formula, space group, theory, calculated band gap [eV]
K2BaSnTe4, No. 121, HSE06 hybrid DFT, 1.6